When cubic NbRh12Ta3 (Im-3m) is calculated with MS1, the formation energy is -0.65 eV atom⁻¹.